Computed values

crystal  case  theory  zero-point vibrational energy (ZPVE) [eV]
gaseous MoCpH2⁻  quintet, anion of: (cyclopentadienyl)dihydridomolybdenum  ωB97X-D3(BJ)  2.508
gaseous Ru(CO)4(thf)  name: tetracarbonyl(tetrahydrofuran)ruthenium  ωB97X-D3(BJ)  4.165
gaseous Fe(C4H6)⁺  quartet, cation of: (butadiene)iron  ωB97X-D3(BJ)  2.365
gaseous TaOF⁻  doublet, anion of: fluorooxotantalum  ωB97X-D3(BJ)  0.103